Calculated properties

Crystal; Symmetry; Method; Formation energy from the elements [eV per atom]
Cu2MnGeS4; I-42m; DFT (r2SCAN); -0.6
Rb6MgS4; P6_3mc; r2SCAN+rVV10; -1.4
Sc3Pd2In4; P-6; DFT (r2SCAN); -0.7
CdGaCl3; Pnma; r2SCAN+rVV10; -1.2
Y2PdCu; P2_1/m; DFT (r2SCAN); -0.6
Sr8MgAu2; C2/m; DFT (r2SCAN); -0.3
Nb2RuPt; P4/mmm; DFT (r2SCAN); -0.5
VAl; Cmmm; DFT (r2SCAN); -0.3
C4H13NO6P2Zn; P-1; r2SCAN+rVV10; -0.9
ScHfPt4Ga2; P-6m2; DFT (r2SCAN); -1.1
La8RhIrPt2; P2/m; DFT (r2SCAN); -0.7
C6H22N4O16P4Zn4; P-1; r2SCAN+rVV10; -1.1
SrNiPdAs2; I4/mmm; DFT (r2SCAN); -0.8
Ti2NbZnN; P4/mmm; DFT (r2SCAN); -0.8
RbErSnTe3; P21/m; r2SCAN+rVV10; -1.2
TiFeNiZn; F-43m; DFT (r2SCAN); -0.2
Sc3TiP4; Cmmm; DFT (r2SCAN); -1.6
Ni5RhCu2; Immm; DFT (r2SCAN); 0.0
PdPtZn; Cm; DFT (r2SCAN); -0.5
Ba2AuSb2; C2/m; r2SCAN+rVV10; -1.1
orthorhombic Ba2ErCu3O7; -; DFT (r2SCAN); -2.1
Na2Sm2Ti3O10; I4/mmm; DFT (r2SCAN); -3.2
Ba2ScWO6; C2/m; r2SCAN+U; -3.1
Ca3Cu2Ge4; C2/m; DFT (r2SCAN); -0.5
Ba4N2Cl; R-3m; r2SCAN+rVV10; -1.2
RbLiMnCl4; P2_1/m; r2SCAN+U+rVV10; -1.9
C17H14BrFO2S; P-1; r2SCAN+rVV10; -0.1
Cs3NdBi2Te6; C2/m; r2SCAN+rVV10; -1.1
Sr2Cu2CoO7; P1; r2SCAN+U; -1.5
La2Ag; I4/mmm; DFT (r2SCAN); -0.2
Tl3SeI; P63/mmc; r2SCAN+rVV10; -0.5
SrZnB2O5; C2; DFT (r2SCAN); -2.6